r²SCAN+rVV10 gives monoclinic (P21/c) HfO2 with La on 12.5% of the cation sites and Ta on 12.5% of the cation sites (stress-free, one quasi-random Hf24La4Ta4O64 cell) a β of 98.5 ° and a volume/cation of 35.24 Å3. HSE predicts that the point defect Hg(Ge) in Ge (total magnetic moment 1 μB for q = -1 and 0 μB for q = -2) (remark: the carrier changes its orbital on the way; such barriers missed their lab check, and real ones can be far lower) has a ΔE_b for electron capture, q = -1 (classical, from potential energy curves along the configuration coordinate) of 0.45 eV, a Marcus barrier for electron capture in charge state -1 of 0.89 eV and a Marcus barrier for valence-band hole capture by the -2 charge state of 0.37 eV. ωB97M-V//ωB97X-D3(BJ) gives the gas-phase reaction Si(CH3)3(NHSi(CH3)3) + cyclo[OSiH2OSiH2OSiH2] → Si(CH3)3(NHSiH2OSiH2OSiH2OSi(CH3)3) (second reactant: a molecular model of a siloxane ring of three Si; surface modeled: silica) (remark: not checked against measurements) a H(TS) − H(separated reactants) at 298 K on the singlet (S = 0) surface of 99.6 kJ mol⁻¹. r²SCAN+rVV10 predicts that one HF molecule in hydrogenated amorphous silicon carbide (SiC:H) with 42% H (modelled as Si40C44H60) (at one cell's lowest site, centred 2.23 Å from the nearest atom of the undisturbed glass, closest contact H to H 1.45 Å) (remark: not checked against measurements; the glass is a bond-switching model) has a dissolution energy (referenced to the free gas, negative if favorable) of -0.45 eV and a ZPE correction to E_sol of 0.06 eV. rev-vdW-DF2 predicts that N(CH3)2_ad → CH3NCH2_ad + H_ad on the (010) facet of ScSi terminated by both Sc and Si (axis lengths c < a < b) has a transition-state C–H bond length for the bond being broken of 1.92 Å, a transition-state imaginary-mode wavenumber with immobile slab atoms, sign dropped of 599 cm⁻¹, a net QTAIM charge on the adsorbate in the transition state of -0.89 e and a ΔZPE‡ (forward) of -0.19 eV. r²SCAN+rVV10 gives the ligand transfer F* + Zn(CH3)2 → CH3* + ZnF(CH3), which hands CH3 to a top Si atom (originally bonded to 3 O and 1 F) on α-cristobalite SiO2(101) at a surface fluorine density of 4.9 nm⁻² (1.63 nm² supercell) (remark: this method missed its lab check on barriers) a barrier height measured from the adsorbed state of 1.25 eV, a transition-state energy vs. reactants at infinite separation of 0.88 eV, an activation energy of the reverse reaction, measured from the adsorbed products of 1.15 eV and an E_a,overall (largest rise from any state to a later one, incl. desorption) of 1.25 eV. r²SCAN predicts that a freestanding 1.75 nm thick membrane with (110) surface orientation, made of Rh (Fm-3m, #225) (13-atomic-layer-thick film) (remark: magnetic here, unlike the bulk, perhaps spuriously) has a geometry-optimised interlayer separation (layers 1 and 2 from the top) of 1.192 Å, a geometry-optimised interlayer separation (layers 2 and 3 from the top) of 1.403 Å and a geometry-optimised interlayer separation (layers 3 and 4 from the top) of 1.346 Å. ωB97X-D3(BJ) gives gaseous SnF2Cl2⁻ (doublet, anion of: dichlorodifluorotin) a ZPE correction of 0.140 eV, a smallest harmonic wavenumber of 55 cm⁻¹ and a maximum harmonic vibrational wavenumber of 567 cm⁻¹.